Simulation summary

Crystal, System, Functional, Remark, "Log10 of the Eyring rate per bond in s⁻¹ (80 °C, in pure water)", "Log10 of the Eyring rate per bond in s⁻¹ (160 °C, in pure water)"
"aqueous cleavage of the Si-C bond of Si(OH)3-CH2Cl (a cluster model of a low-k film, as made or after a plasma) by water", "3 further explicit waters, in pure water, associative path", DLPNO-CCSD(T)/CBS//B3LYP-D4 plus ωB97M-V/SMD solvation, this method missed its lab check; the change with temperature is unreliable, -15.3, -11.8